Relaxed structures from a DFT study of the recoil ejection of Al from the surface of initially bare Al(110), then modified (added O: 1.1 per nm²)

They can include metastable forms, forms that only their symmetry keeps from distorting, and reference structures, such as a clean host or a free molecule. Many lattices were held, and may come from another functional. Learned potentials proposed many of the starting structures, and made any amorphous part.

A slab (64 Al and 1 O atoms), relaxed in r2SCAN with the first 24 atoms held:
65
Lattice="11.281 0 0 0 7.9769 0 0 0 24.2" pbc="T T F"
Al 1.41 1.994 2
Al 4.23 1.994 2
Al 7.051 1.994 2
Al 9.871 1.994 2
Al 1.41 5.983 2
Al 4.23 5.983 2
Al 7.051 5.983 2
Al 9.871 5.983 2
Al 0 0 3.41
Al 2.82 0 3.41
Al 5.641 0 3.41
Al 8.461 0 3.41
Al 0 3.988 3.41
Al 2.82 3.988 3.41
Al 5.641 3.988 3.41
Al 8.461 3.988 3.41
Al 1.41 1.994 4.82
Al 4.23 1.994 4.82
Al 7.051 1.994 4.82
Al 9.871 1.994 4.82
Al 1.41 5.983 4.82
Al 4.23 5.983 4.82
Al 7.051 5.983 4.82
Al 9.871 5.983 4.82
Al 0.003 3.99 6.244
Al 2.817 3.99 6.244
Al 5.645 3.987 6.238
Al 8.457 3.987 6.238
Al 5.648 7.976 6.234
Al 8.454 7.976 6.234
Al -0.001 7.975 6.268
Al 2.821 7.975 6.268
Al 1.41 1.98 7.722
Al 4.236 1.983 7.714
Al 7.051 1.979 7.718
Al 9.865 1.983 7.714
Al 4.236 5.996 7.729
Al 7.051 6.002 7.729
Al 9.865 5.996 7.73
Al 1.41 5.979 7.757
Al 5.644 0 9.14
Al 8.457 0 9.14
Al 0.012 3.994 9.142
Al 2.808 3.994 9.142
Al 5.644 3.998 9.114
Al 8.457 3.998 9.114
Al 0 7.96 9.164
Al 2.821 7.96 9.164
Al 1.41 1.998 10.582
Al 4.247 2.016 10.569
Al 7.051 2.002 10.607
Al 9.855 2.016 10.569
Al 4.237 5.988 10.588
Al 7.051 6.007 10.607
Al 9.865 5.988 10.588
Al 1.41 5.99 10.817
Al 5.638 0.012 11.907
Al 8.463 0.012 11.907
Al 2.93 0.059 11.903
Al 11.172 0.059 11.903
Al 2.855 3.934 11.905
Al 11.247 3.934 11.905
Al 5.651 3.999 11.884
Al 8.45 3.999 11.884
O 1.41 7.134 12.336
